We ran r²SCAN+rVV10 on the point defect V<sub>In</sub> (q = 0) in trigonal Y<sub>3</sub>AgIn<sub>3</sub>Ge<sub>2</sub> (#157) (27-site supercell, all Δμ = 0 relative to the elemental phases) and found that its ΔE<sub>f</sub> is 0.94 eV.

When triclinic NbIr<sub>2</sub> (#2) is calculated with DFT-r2SCAN, the lattice constant a is 3.960 angstrom, the cell parameter along the b axis is 4.816 angstrom, the cell parameter along the c axis is 5.523 angstrom, the density ρ is 17.19 g/cc, the average distance from each atom to its closest neighbor is 2.717 angstrom and the mean interatomic distance between niobium and its 12 nearest neighbouring atoms is 2.809 angstrom.

When Co substituting for Zn in ilmenite-type ZnSiO3 (R-3) (1 in 8) is calculated with DFT-r2SCAN, the substitutional energy is 1.05 eV.

When the point defect N<sub>i</sub> (q = 0) in C15 YbIr<sub>2</sub> (Ir-rich case, periodic cell with 24 atoms) is calculated with DFT-HSE06 (remark: doubtful: it includes the strain energy of another functional's geometry), the ΔE<sub>f</sub> is 0.72 eV.

We ran PET-OMat-S (machine-learned potential) on tetragonal Co<sub>2</sub>Pt<sub>2</sub>PdNi (#99) and found that its bulk modulus is 167 GPa.

When a (110)-oriented surface of tetragonal Ti<sub>2</sub>WNi (#123) (t<sub>film</sub> = 6.6 Å) is calculated with MACE-MPA-0 (machine-learned potential), the surface energy per unit area is 2.15 J/m2.

We ran PET-OMat-S (machine-learned potential) on a (11-20)-oriented surface of trigonal PtPd<sub>2</sub>Te<sub>3</sub>Se<sub>3</sub> (#156) (t<sub>film</sub> = 3.9 Å) and found that its surface energy per unit area is 0.37 J/m2.

We ran DFT-r2SCAN on a 2D slab of hexagonal tungsten ditelluride (#187) (1-layer) and found that its computed smallest valence-to-conduction band gap at the same k-point is 1.173 eV.